According to r²SCAN, AgPt (R-3m) (under biaxial strain of +1% in the (0001) plane) has an electronic DOS in a window of about ±0.2 eV centered on the Fermi energy of 0.662 states/eV per atom, a ⟨v_F⟩ of 5.447 10⁵ m/s, a strain-induced change in total energy of 2.963 meV/atom and an average of the two in-plane principal stresses (tension taken as positive) of 2.937 GPa.
According to SCAN+rVV10, PbCd2Se2Te (P3m1) has an electronic DOS in a window of about ±0.2 eV centered on the Fermi energy of 0.053 states/eV per atom.
At the PBEsol level, FeMo3Hf2 (R-3m) shows a net magnetization of 0.2 μ_B/atom.
According to PET-OMat-S (machine-learned potential), AlNb4GeC2 (P-6m2) has an elastic constant C44 of 134.2 GPa, a ν (Hill average) of 0.252, a polycrystalline longitudinal elastic wave velocity v_l of 6.798 km/s, a S-wave velocity of the polycrystalline material of 3.916 km/s and a Debye temperature from elastic constants of 528.2 K.
At the PBEsol level, Sr2IrInO6 (C2/m) (-0.75% biaxial strain in the (001) plane) shows an electronic DOS in a window of about ±0.2 eV centered on the Fermi energy of 0.488 states/eV per atom, a spin polarisation near the Fermi level of -72.02 %, a largest atomic spin magnetic moment of 1.071 Bohr magnetons, a strain-induced change in total energy of 1.008 meV/atom and an average of the two in-plane principal stresses (tension taken as positive) of -1.486 GPa.
According to r²SCAN, Sn2ScNaO6 (R3) (remark: doubtful) has a hole conductivity effective mass (directional harmonic mean) of 3.397 m_e.
At the r²SCAN level, Ti3WN6 (Cmc21) (on the lattice of Zr3WN6) shows a calculated band gap E_g of 1.2 eV.
At the HSE06 level, Ga2CoRh4Mg (P4/mmm) shows a net magnetization of 0.4 μ_B/atom.
According to r2SCAN+D3(BJ), carbon diselenide (P42/mnm) (at a pressure of 4 GPa) (remark: without LO-TO splitting) has a highest Γ-point phonon frequency of 1305 cm-1.
At the PBEsol0 level, BiN2F5 (Immm) (-1.5% biaxial strain in the (100) plane) shows a calculated band gap E_g of 5.1 eV.
At the MACE-MPA-0 (machine-learned potential) level, Ir8Mg (I4/mmm) (remark: without LO-TO splitting) shows a highest Γ-point phonon frequency of 318 cm-1.
According to PBEsol, GaInSc2N4 (Ima2) has a mean atomic volume of 14 Å³ per atom.